First-principles data

At the HSE06 ΔSCF on r2SCAN+rVV10 geometries level, a surface Hf atom (bonded to 3 O and 3 F, and to N of the adsorbate; 2.7 Å below the adsorbate-free surface's top heavy atom) beside intact adsorbed NH3 on non-crystalline HfO₂ carrying 6.7 fluorine atoms per nm² of surface (adsorbate coverage of 0.84 per nm²) (remark: its lab check passed, but had no case like this; one small patch, and a learned potential made the glass; the surface is metastable, as it has a lower form; a bond of the surface opens; less sure for a transition metal in a compound) shows a binding energy offset of the hafnium 4f7/2 photoemission peak from the substrate's own peak of 0.64 eV.